Calculations on the reaction BH(CO)(g) + e⁻ → B(CO)(g) + H⁻(g) with B2GP-PLYP-D3(BJ)//ωB97X-D3(BJ) (remark: not checked against measurements) yield a thermochemical threshold energy at 0 K of 3.89 eV. Calculations on the gas-phase dissociative ionization e⁻ + BF3(thf) → BF3 + THF⁺ + 2 e⁻ (thf: tetrahydrofuran) with B2GP-PLYP-D3(BJ)//ωB97X-D3(BJ) (remark: not checked against measurements) yield a thermochemical threshold energy at 0 K of 10.03 eV. With r²SCAN-D4//ωB97X-D3(BJ), we obtain for the gas-phase dissociative electron attachment e⁻ + cod → C8H11 (SMILES [CH]1/C=C\CC/C=C\C1) + H⁻ (parent molecule: 1,5-cyclooctadiene) (remark: not checked against measurements) a thermochemical threshold energy at 0 K of 2.62 eV. Calculations on the reaction Co(CO)(NO)(g) + e⁻ → Co(CO)⁺(g) + NO(g) + 2e⁻ with r²SCAN-D4//ωB97X-D3(BJ) (remark: not checked against measurements) yield a thermochemical threshold energy at 0 K of 9.88 eV. Calculations on the gas-phase dissociative electron attachment e⁻ + TeEtCl → TeCl + C2H5⁻ with CCSD(T)//ωB97X-D3(BJ) (remark: not checked against measurements) yield a thermochemical threshold energy at 0 K of 2.41 eV. Calculations on the gas-phase dissociative ionization e⁻ + SiMe3(vinyl) → SiMe3⁺ + C2H3 + 2 e⁻ with B2GP-PLYP-D3(BJ)//ωB97X-D3(BJ) (remark: not checked against measurements) yield a thermochemical threshold energy at 0 K of 10.42 eV. Calculations on the gas-phase dissociative electron attachment e⁻ + Li(OAc) → Li + OAc⁻ with CCSD(T)//ωB97X-D3(BJ) (remark: not checked against measurements) yield a thermochemical threshold energy at 0 K of 2.02 eV. Calculations on the gas-phase dissociative ionization e⁻ + SiF3(hfac) → SiF3⁺ + hfac + 2 e⁻ (hfac: hexafluoroacetylacetonato) with PBE0-D3(BJ)//ωB97X-D3(BJ) (remark: not checked against measurements) yield a thermochemical threshold energy at 0 K of 13.69 eV. Calculations on the gas-phase dissociative electron attachment e⁻ + InMe2Br → InMeBr⁻ + CH3 with B2GP-PLYP-D3(BJ)//ωB97X-D3(BJ) (remark: not checked against measurements) yield a thermochemical threshold energy at 0 K of 0.41 eV. With CCSD(T)//ωB97X-D3(BJ), we obtain for the gas-phase dissociative electron attachment e⁻ + SiF(OMe)2 → Si(OMe)2 + F⁻ (remark: not checked against measurements) a thermochemical threshold energy at 0 K of 1.17 eV. With CCSD(T)//ωB97X-D3(BJ), we obtain for ion-pair production in the gas phase (e + CF₂ClBr → CF₂Br⁺ + Cl⁻ + e) (remark: not checked against measurements) a thermochemical threshold energy at 0 K of 8.25 eV. Calculations on the gas-phase dissociative electron attachment e⁻ + TeMeBr → TeBr + CH3⁻ with CCSD(T)//ωB97X-D3(BJ) (remark: not checked against measurements) yield a thermochemical threshold energy at 0 K of 2.12 eV. With r²SCAN-D4//ωB97X-D3(BJ), we obtain for the formation of neutral H and a weakly bound [GaH₂(thf)]⁻ fragment cluster by DEA to GaH₃(thf) in the gas phase (thf: tetrahydrofuran) (remark: not checked against measurements) a thermochemical threshold energy at 0 K of 2.65 eV. With CCSD(T)//ωB97X-D3(BJ), we obtain for NbO₂⁻ formation by electron attachment to gas-phase NbO₂Cl with loss of a neutral chlorine atom (remark: not checked against measurements; some of this molecule's thresholds have a large triples correction) a thermochemical threshold energy at 0 K of 2.84 eV. Calculations on the gas-phase dissociative electron attachment e⁻ + InHEt2 → InEt2 + H⁻ with PBE0-D3(BJ)//ωB97X-D3(BJ) (remark: not checked against measurements) yield a thermochemical threshold energy at 0 K of 2.26 eV. With r²SCAN-D4//ωB97X-D3(BJ), we obtain for the gas-phase dissociative ionization e⁻ + InMe2(SiH3) → InMe(SiH3)⁺ + CH3 + 2 e⁻ (remark: not checked against measurements) a thermochemical threshold energy at 0 K of 8.39 eV.